First-principles data

[GGA-PBEsol] AlIn3PAsSb2 (space group Amm2): Hill-averaged shear modulus GH = 25.27 GPa, Hill-averaged Young's modulus = 65.41 GPa, frequency of the highest optical mode at Γ in the computed cell = 328.0 cm^-1, energy relative to the composition-weighted average of Al4PAsSb2 and In4PAsSb2 in their Amm2 forms = 16.34 meV per atom, Poisson's ratio (Voigt–Reuss–Hill average) = 0.294, estimated Vickers hardness (empirical correlation) = 3.816 GPa
[HSE12s] RhNiZn2 (space group P4/mmm), Zn_Rh×, 32-atom cell: density of states N(E) averaged over approximately EF ± 0.4 eV = 0.199 states/eV per atom
[PET-OMat-S (machine-learned potential)] Ir2MnTe6 (space group C2/m): formation enthalpy = -0.3 eV per atom
[MGGAC] Sc4Zr5 (101) (space group I4/mmm), 8.1 Å film: density of states N(E) averaged over approximately EF ± 0.2 eV = 1.109 states/eV per atom
[LDA] Cs2SiH6 (space group Fm-3m), Ga substituting for Si, 1 in 8: net spin magnetisation per cell = 1 μ_B, maximum site-projected spin moment = 0.059 μ_B
[r²SCAN] La3NiCu3 (001) (space group C2/m), 14.5 Å film: E_vac − EF = 3.0 eV
[HISS] TlNiO3 (001) (space group Pnma), 5.2 Å film: calculated energy gap = 1.9 eV
[r²SCAN+D3(BJ)-ATM] Hf3Ta2NbC6 (space group P-1), v_Ta×, 24-atom cell: density of states N(E) averaged over approximately EF ± 0.4 eV = 0.226 states/eV per atom
[HSE06] Ga2Al5N7 (space group R3m), C_N (site 1 of 7), 14.3% C: calculated HOMO-LUMO gap = 0.000 eV
[PET-OMAD-S (machine-learned potential)] Sr3GeO (space group Pnma), (100) surface, 14.2 Å film: surface energy σ = 0.5 J m-2
[HSE06] PbSn2Te3 (010) (space group Immm), 15.9 Å film: calculated energy gap = 0.8 eV
[MS0] Pd2CuAl (space group I4/mmm), (100) surface, 12.0 Å film (remark: doubtful): density of states N(E) averaged over approximately EF ± 0.2 eV = 0.315 states/eV per atom